DFT results

## Al5PSb4 (I-4), at 4.5 GPa
GGA-PBEsol results
mean atomic volume: 26 Å³/atom

## Cs2KAsF6 (Fm-3m)
GGA-PBEsol results
mean atomic volume: 19 Å³/atom